Calculated properties

Q: What does GFN1-xTB (tight binding) give for Ge2Si in C2/m, no. 12?
A: The calculated widest gap near the Fermi level is 0.275 eV and the calculated gap between filled and empty levels is 0.275 eV.

Q: What does HSE06@PBE give for a sheet of BiSb3S3Te3 in Cm (1 layer) (remark: doubtful)?
A: The electron affinity is 4.42 eV.

Task: estimate the PBE result for V substituting for Ga in GaF3 in R-3c (1 in 8).
Answer: net spin moment of the cell 2 μB and largest spin moment on one atom 1.803 μB

Task: estimate the PBEsol result for the (11-20) surface of TaNbN2 in P-6m2 (8.8 Å film).
Answer: mean distance to the nearest neighbour 2.140 Å, distance between the film's outermost nuclei 7.159 Å and shortest distance between two atoms 2.035 Å

Task: estimate the PBE result for a neutral missing Sb atom (site 3 of 5) in gallium aluminum antimonide (Ga4AlSb5) in Cm, no. 8 (supercell size: 30 atoms) (remark: doubtful).
Answer: net spin moment of the cell 0.333 μB and largest spin moment on one atom 0.031 μB

Q: What does revPBE give for the (100) surface plane of TiWNi4 intermetallic in C2/m, no. 12 (t_film = 11.6 Å) (remark: doubtful: it includes the strain energy of another functional's geometry)?
A: The surface energy is 2.57 J/m².

Q: What does BLYP give for Mo3ReS5Se3 in Pm, no. 6?
A: The calculated band gap is 0.00 eV.

Task: estimate the HSEsol result for rhombohedral bismuth ferrite (remark: not the ground state).
Answer: largest spin moment on one atom 4.236 μB
In the lab, it shows an ordered moment of 3.8 μB (for Fe, approximate).

Task: estimate the PBEsol result for B19 PtTi (001) in Pmma, no. 51 (t_film = 4.8 Å).
Answer: density of states within about 0.2 eV of the Fermi level 0.839 states/eV per atom

Task: estimate the PBEsol result for TaSiC2 in P63mc.
Answer: density of states within about 0.4 eV of the Fermi level 0.344 states/eV per atom

Task: estimate the PBEsol result for a neutral interstitial H atom in hcp aluminum (48-atom simulation cell, with respect to the elemental phases).
Answer: formation energy 0.57 eV

Task: estimate the PBE result for WZ gallium arsenide (10-10) (t_film = 14.0 Å).
Answer: calculated smallest direct gap 0.702 eV
When bulk GaAs (F-43m) is measured, the band gap is 1.42 eV (298 K, direct).

Task: estimate the PBEsol result for Si substituting for Ge in YAl2Ge2 in P-3m1 (1 in 12).
Answer: lattice constant a 4.220 Å, lattice constant c 6.559 Å, mean distance from the doped site to its 4 nearest neighbours 2.498 Å and change in volume per atom -0.304 %

Q: What does PET-OMat-S (machine-learned potential) give for HfMoN2 in P-6m2?
A: The elastic constant C44 is 118.1 GPa, the Poisson's ratio (Hill average) is 0.311, the longitudinal speed of sound in a polycrystal is 6.220 km/s, the transverse speed of sound in a polycrystal is 3.260 km/s and the elastic Debye temperature is 491.9 K.

Q: What does PBE give for the (001) surface plane of Ti2Ag intermetallic in I4/mmm, no. 139 (t_film = 12.1 Å)?
A: The work function is 3.90 eV.

Q: What does LDA give for an O atom occupying a F lattice site (site 2 of 3) in Li6F5Cl in P2/m, no. 10 (substituted fraction x = 1/10) (remark: doubtful: it relaxed to a cell whose proportions differ from the given one's by over 8%)?
A: The calculated widest gap near the Fermi level is 5.138 eV and the calculated gap between filled and empty levels is 0.000 eV.